* hexagonal Ni2GaSb (P-6m2, hexagonal): HSE06 lowest optical phonon at the zone centre (negative if imaginary) 144.6 cm⁻¹
* rhombohedral HgGa4Sb4Te (R3m, rhombohedral): r2SCAN lowest optical phonon at the zone centre (negative if imaginary) 20.95 cm⁻¹
* Al3N2P (P3m1), +1.5% shear strain between [0001] and [11-20]: r2SCAN lowest optical phonon at the zone centre (negative if imaginary) 73.22 cm⁻¹
* Sc2InGaO6 (P-3m1): PBEsol lowest optical phonon at the zone centre (negative if imaginary) 67.32 cm⁻¹, mean electronic relative permittivity 4.783, long-wavelength refractive index (mean over directions) 2.187, birefringence (extraordinary less ordinary index) -0.047
* rhombohedral Bi2Te3, [1-100] axis strained uniaxially by -3.6%: vdW-DF-C09 lowest optical phonon at the zone centre (negative if imaginary) 42.21 cm⁻¹
* monoclinic Al4AsSbBi2 (P2/m, monoclinic), pressure: 2 GPa: HSEsol lowest optical phonon at the zone centre (negative if imaginary) -34.63 cm⁻¹
* trigonal Tl2Ga2S3Te (P3m1, trigonal), pressure: 0.5 GPa: LDA lowest optical phonon at the zone centre (negative if imaginary) 16.86 cm⁻¹
* trigonal LaPbSbO6 (P312, trigonal): r2SCAN lowest optical phonon at the zone centre (negative if imaginary) 91.70 cm⁻¹, mean lattice thermal conductivity at 300 K 5.902 W/(m K), lattice thermal conductivity across the c axis at 300 K 6.351 W/(m K), lattice thermal conductivity along the c axis at 300 K 5.004 W/(m K), mean lattice thermal conductivity at 300 K with a single isotope of each element 5.911 W/(m K)
* rhombohedral Bi (R-3m), -0.8% biaxial strain in the (11-20) plane: HSE06 lowest optical phonon at the zone centre (negative if imaginary) 91.06 cm⁻¹
* HgZn4S4Se (Imm2): PET-OMat-S (machine-learned potential) lowest optical phonon at the zone centre (negative if imaginary) 29.93 cm⁻¹, mean lattice thermal conductivity at 300 K 3.299 W/(m K), mean lattice thermal conductivity at 300 K with a single isotope of each element 3.389 W/(m K)
* InGaAl2Sb4 (I-4): r2SCAN lowest optical phonon at the zone centre (negative if imaginary) 56.68 cm⁻¹
* Sn5S2Se3 (R-3m), on the lattice of Pb5S2Se3: PET-OMAD-S (machine-learned potential) lowest optical phonon at the zone centre (negative if imaginary) -67.42 cm⁻¹
* monoclinic InBrI2 (Cm, monoclinic): LDA lowest optical phonon at the zone centre (negative if imaginary) 27.02 cm⁻¹
* tetragonal CsKRb2Li4Te4 (I4mm, tetragonal): r2SCAN lowest optical phonon at the zone centre (negative if imaginary) 52.97 cm⁻¹, mean electronic relative permittivity 4.145, long-wavelength refractive index (mean over directions) 2.036, birefringence (extraordinary less ordinary index) -0.071
* Mg2Zr2Cd (I4/mmm): r2SCAN lowest optical phonon at the zone centre (negative if imaginary) 97.95 cm⁻¹
* orthorhombic TiRhPdAg (Pmmm, orthorhombic), at the lattice parameters of ZrRhPdAg: r2SCAN lowest optical phonon at the zone centre (negative if imaginary) -73.08 cm⁻¹
* rhombohedral Ti3N4 (R-3m, rhombohedral): AM05 lowest optical phonon at the zone centre (negative if imaginary) -47.81 cm⁻¹
* Al4N3P (Pm), +3% biaxial strain in the (001) plane: HISS lowest optical phonon at the zone centre (negative if imaginary) 184.3 cm⁻¹
* YbCu2Si2 (I4/mmm): r2SCAN lowest optical phonon at the zone centre (negative if imaginary) 118.6 cm⁻¹
* tetragonal Be2Mg2STe3 (P-4m2, tetragonal): r2SCAN lowest optical phonon at the zone centre (negative if imaginary) 38.61 cm⁻¹
* tetragonal Sc2NiAg (P4/mmm, tetragonal): PBEsol lowest optical phonon at the zone centre (negative if imaginary) 105.8 cm⁻¹, resistivity from phonons at 300 K (in the basal plane) 19.53 μΩ cm, resistivity from phonons at 300 K (along c) 21.31 μΩ cm, electron-phonon coupling constant λ 0.450, electrons' mean free path at 300 K 4.717 nm
* tetragonal CsRbGeCl4 (I4mm, tetragonal), uniaxial [110] strain of +2%, laterally clamped: PBEsol lowest optical phonon at the zone centre (negative if imaginary) -53.85 cm⁻¹
* cubic Rh3In (Pm-3m, cubic), at the lattice parameters of Pt3In: vdW-DF lowest optical phonon at the zone centre (negative if imaginary) 81.31 cm⁻¹
* cubic WMnFeAl (F-43m, cubic), biaxially strained by -1% in the (001) plane: SevenNet-0 (machine-learned potential) lowest optical phonon at the zone centre (negative if imaginary) 142.5 cm⁻¹
* orthorhombic CrB: PET-OMat-S (machine-learned potential) lowest optical phonon at the zone centre (negative if imaginary) 279.3 cm⁻¹
* rhombohedral CoPt3Al4 (R3, rhombohedral), pressure: 3 GPa: EAM (force field) lowest optical phonon at the zone centre (negative if imaginary) 56.01 cm⁻¹
* orthorhombic Ta2NbWRu2 (Cmmm, orthorhombic): MACE-MPA-0 (machine-learned potential) lowest optical phonon at the zone centre (negative if imaginary) 92.47 cm⁻¹
* tetragonal ordered Hg0.2Zn0.8Te (I-4m2, tetragonal), under +2.4% shear between [100] and [001]: Stillinger-Weber (force field) lowest optical phonon at the zone centre (negative if imaginary) 36.66 cm⁻¹
* 2H-NbS2, biaxially strained by +2.4% in the (0001) plane: BEEF-vdW lowest optical phonon at the zone centre (negative if imaginary) 20.03 cm⁻¹
* Zr3Ir2PdAl3 (P-62m): PBEsol lowest optical phonon at the zone centre (negative if imaginary) 112.7 cm⁻¹, resistivity from phonons at 300 K (in the basal plane) 210.5 μΩ cm, resistivity from phonons at 300 K (along c) 21.27 μΩ cm, electron-phonon coupling constant λ 0.541, electrons' mean free path at 300 K 3.998 nm
* trigonal Zr3S4Te2 (P3m1, trigonal): r²SCAN+rVV10 lowest optical phonon at the zone centre (negative if imaginary) 20.35 cm⁻¹
* monoclinic BeCd2Se3 (Cc, monoclinic): PBEsol lowest optical phonon at the zone centre (negative if imaginary) 41.38 cm⁻¹